DFT results

Ag3Re5 (space group Cmm2) by r²SCAN+SOC (remark: doubtful: it includes the strain energy of another functional's geometry) -> formation enthalpy 0.47 eV per atom